Computed values

WNbVCrC₃ (space group Pm, #6); HSE (remark: doubtful: the cells may be in different spin or electronic states, so their differences needn't come from the stated change); energy of mixing from WNbV2C3 and WNbCr2C3 in the R3m structure: 97.76 meV/atom